Simulation summary

gas-phase ion-pair formation e⁻ + MoO2(NH2)(iPr-amd) → MoO2(iPr-amd)⁺ + NH2⁻ + e⁻, iPr-amd: N,N'-diisopropylacetamidinato; ωB97M-V//ωB97X-D3(BJ) (remark: not checked against measurements); thermochemical reaction threshold ΔE(0 K) 9.19 eV
gas-phase ion-pair formation e⁻ + Pt(CO)2(py) → Pt(CO)(py)⁻ + CO⁺ + e⁻, py: pyridine; ωB97M-V//ωB97X-D3(BJ) (remark: not checked against measurements); thermochemical reaction threshold ΔE(0 K) 14.06 eV
the gas-phase dissociative electron attachment e⁻ + ScH(NEtMe)2 → ScH(NEtMe)⁻ (rearranged) + NEtMe; ωB97M-V//ωB97X-D3(BJ) (remark: not checked against measurements); thermochemical reaction threshold ΔE(0 K) 3.20 eV
gas-phase dissociative ionization e⁻ + Co(EtCp)F → Co(EtCp)⁺ + F + 2 e⁻; PBE0-D3(BJ)//ωB97X-D3(BJ) (remark: not checked against measurements); thermochemical reaction threshold ΔE(0 K) 11.75 eV
gas-phase dissociative ionization e⁻ + B(CH2tBu)Cl2 → BCl2⁺ + CH2tBu + 2 e⁻; CCSD(T)//ωB97X-D3(BJ) (remark: not checked against measurements); thermochemical reaction threshold ΔE(0 K) 11.74 eV
the gas-phase dissociative electron attachment e⁻ + NiCl2(tmeda) → NiCl(tmeda) + Cl⁻, tmeda: tetramethylethylenediamine; r²SCAN-D4//ωB97X-D3(BJ) (remark: not checked against measurements); thermochemical reaction threshold ΔE(0 K) 0.24 eV
gas-phase dissociative electron attachment e⁻ + Mo(CO)(PMe3) → Mo(PMe3)⁻ (as loosely held pieces) + CO; ωB97M-V//ωB97X-D3(BJ) (remark: not checked against measurements); thermochemical reaction threshold ΔE(0 K) 0.96 eV
electron ionization of gaseous WF5(OH) with neutral loss of WF5 to leave OH⁺ and 2 free electrons; CCSD(T)//ωB97X-D3(BJ) (remark: not checked against measurements); thermochemical reaction threshold ΔE(0 K) 17.04 eV
gas-phase dissociative ionization e⁻ + MoO2H(iPr-amd) → MoO2H⁺ (rearranged) + iPr-amd + 2 e⁻, iPr-amd: N,N'-diisopropylacetamidinato; r²SCAN-D4//ωB97X-D3(BJ) (remark: not checked against measurements); thermochemical reaction threshold ΔE(0 K) 12.82 eV
gas-phase dissociative ionization e⁻ + W(CO)5(PMe3) → W(CO)5⁺ + PMe3 + 2 e⁻; r²SCAN-D4//ωB97X-D3(BJ) (remark: not checked against measurements); thermochemical reaction threshold ΔE(0 K) 10.82 eV
gas-phase dissociative electron attachment e⁻ + S(OH)(OtBu) → S(OtBu) + OH⁻; ωB97M-V//ωB97X-D3(BJ) (remark: not checked against measurements); thermochemical reaction threshold ΔE(0 K) 1.42 eV
gas-phase dissociative ionization e⁻ + CoH(cod) → Co(cod) + H⁺ + 2 e⁻, cod: 1,5-cyclooctadiene; ωB97M-V//ωB97X-D3(BJ) (remark: not checked against measurements; a ground state's spin is unsure; spin-contaminated); thermochemical reaction threshold ΔE(0 K) 16.26 eV
gas-phase dissociative ionization e⁻ + CoCp(SMe2) → Co(SMe2) + Cp⁺ + 2 e⁻; r²SCAN-D4//ωB97X-D3(BJ) (remark: not checked against measurements; a ground state's spin is unsure); thermochemical reaction threshold ΔE(0 K) 12.06 eV
DEA of free Fe(CO)3(OH2) molecules forming neutral CO plus Fe(CO)2(OH2)⁻ as a weakly bound cluster of its pieces; CCSD(T)//ωB97X-D3(BJ) (remark: not checked against measurements; some of this molecule's thresholds have a large triples correction; spin-contaminated; a ground state's spin is unsure); thermochemical reaction threshold ΔE(0 K) 1.08 eV
the gas-phase dissociative ionization e⁻ + NbCl4(NEtMe) → NbCl3(NEtMe) + Cl⁺ + 2 e⁻; r²SCAN-D4//ωB97X-D3(BJ) (remark: not checked against measurements); thermochemical reaction threshold ΔE(0 K) 16.26 eV
gas-phase dissociative ionization e⁻ + Zr(NH2)2(NMe2)2 → Zr(NH2)2(NMe2) + NMe2⁺ (rearranged) + 2 e⁻; PBE0-D3(BJ)//ωB97X-D3(BJ) (remark: not checked against measurements); thermochemical reaction threshold ΔE(0 K) 9.45 eV
electron-attachment-induced fragmentation of vapor-phase WCl4(OH) into WCl3(OH)⁻ and neutral Cl; CCSD(T)//ωB97X-D3(BJ) (remark: not checked against measurements); thermochemical reaction threshold ΔE(0 K) 1.02 eV
gas-phase electron-impact dissociative ionization InCl2(NC4H8) + e⁻ → NC4H8⁺ (rearranged) + InCl2 + 2e⁻, ligand: pyrrolidino; CCSD(T)//ωB97X-D3(BJ) (remark: not checked against measurements); thermochemical reaction threshold ΔE(0 K) 7.68 eV
gas-phase dissociative electron attachment e⁻ + Hf(SiH3)(NMe2)3 → Hf(SiH3)(NMe2)2 + NMe2⁻; r²SCAN-D4//ωB97X-D3(BJ) (remark: not checked against measurements); thermochemical reaction threshold ΔE(0 K) 3.74 eV
reaction TeH(NiPr2)(g) + e⁻ → Te(NiPr2)⁺(g) + H(g) + 2e⁻; ωB97M-V//ωB97X-D3(BJ) (remark: not checked against measurements; a ground state's spin is unsure; spin-contaminated); thermochemical reaction threshold ΔE(0 K) 9.61 eV
gas-phase dissociative electron attachment e⁻ + TeH(OtBu) → Te(OtBu) + H⁻; r²SCAN-D4//ωB97X-D3(BJ) (remark: not checked against measurements); thermochemical reaction threshold ΔE(0 K) 1.85 eV
gas-phase ion-pair formation e⁻ + Sn(hmds)(OH) → Sn(hmds)⁺ + OH⁻ + e⁻, hmds: bis(trimethylsilyl)amido; ωB97M-V//ωB97X-D3(BJ) (remark: not checked against measurements); thermochemical reaction threshold ΔE(0 K) 8.03 eV
gas-phase dissociative electron attachment e⁻ + Pt(OH)(Me-amd) → Pt(Me-amd)⁻ (rearranged) + OH, Me-amd: N,N'-dimethylacetamidinato; PBE0-D3(BJ)//ωB97X-D3(BJ) (remark: not checked against measurements); thermochemical reaction threshold ΔE(0 K) 2.35 eV
the gas-phase dissociative ionization e⁻ + MoOCl(NEtMe) → MoCl(NEtMe) + O⁺ + 2 e⁻; CCSD(T)//ωB97X-D3(BJ) (remark: not checked against measurements; some of this molecule's thresholds have a large triples correction; a ground state's spin is unsure); thermochemical reaction threshold ΔE(0 K) 20.14 eV
gas-phase ion-pair formation e⁻ + Se(NH2)(NEt2) → Se(NH2)⁻ + NEt2⁺ (rearranged) + e⁻; ωB97M-V//ωB97X-D3(BJ) (remark: not checked against measurements); thermochemical reaction threshold ΔE(0 K) 5.66 eV
the gas-phase dissociative ionization e⁻ + Hf(OMe)4(py) → Hf(OMe)4 + pyridine⁺ + 2 e⁻, py: pyridine; r²SCAN-D4//ωB97X-D3(BJ) (remark: not checked against measurements); thermochemical reaction threshold ΔE(0 K) 9.49 eV
the gas-phase dissociative electron attachment e⁻ + Co(CF3)(CO)4 → Co(CO)4 + CF3⁻; B2GP-PLYP-D3(BJ)//ωB97X-D3(BJ) (remark: not checked against measurements; the double hybrid and the other functionals disagree; spin-contaminated); thermochemical reaction threshold ΔE(0 K) 1.36 eV
gas-phase dissociative ionization e⁻ + Ta(NtBu)Br → TaBr + NtBu⁺ (rearranged) + 2 e⁻; CCSD(T)//ωB97X-D3(BJ) (remark: not checked against measurements; includes a large, rough spin-orbit shift; a ground state's spin is unsure); thermochemical reaction threshold ΔE(0 K) 12.27 eV
reaction AsCl2(NiPr2)(g) + e⁻ → AsCl(NiPr2)⁺(g) + Cl(g) + 2e⁻; B2GP-PLYP-D3(BJ)//ωB97X-D3(BJ) (remark: not checked against measurements); thermochemical reaction threshold ΔE(0 K) 9.73 eV
gas-phase dissociative ionization e⁻ + Nb(NMe2)2 → Nb(NMe2) + NMe2⁺ (rearranged) + 2 e⁻; r²SCAN-D4//ωB97X-D3(BJ) (remark: not checked against measurements); thermochemical reaction threshold ΔE(0 K) 9.36 eV
gas-phase dissociative electron attachment e⁻ + Ni(OH)(dmap) → Ni(OH) + dmap⁻, dmap: 1-dimethylamino-2-propoxo; PBE0-D3(BJ)//ωB97X-D3(BJ) (remark: not checked against measurements); thermochemical reaction threshold ΔE(0 K) 2.70 eV
the gas-phase ion-pair formation e⁻ + MnH(CO)4 → Mn(CO)4⁺ + H⁻ + e⁻; CCSD(T)//ωB97X-D3(BJ) (remark: not checked against measurements; some of this molecule's thresholds have a large triples correction; a ground state's spin is unsure); thermochemical reaction threshold ΔE(0 K) 9.39 eV